Within LAK, Sr8IrRu3 (space group Pm-3m) (remark: doubtful: it includes the strain energy of another functional's geometry) is found to have an enthalpy of mixing ΔH_mix from the Fm-3m end members Sr2Ir and Sr2Ru of -11.39 meV per atom.

Within OFR2, Ir3RuSr8 (space group #221) (remark: doubtful: the cell and its end members may not have kept one structure) is found to have an enthalpy of mixing ΔH_mix from the Fm-3m end members Sr2Ir and Sr2Ru of -0.778 meV per atom.